BaCaB2O5 (P21/c): calculated and measured properties

Density
- calculated, r2SCAN: 3.74 g/cm³
- measured: 3.759 g/cm³ (single crystal, calculated from X-ray cell, X-ray diffraction)